{"compound": "K2HgSnS4", "space_group": "I-42m, tetragonal", "method": "r²SCAN", "calculated energy gap [eV]": 2.4}
{"compound": "AcPt", "space_group": "Pnma, orthorhombic", "method": "r²SCAN", "calculated energy gap [eV]": 0.0}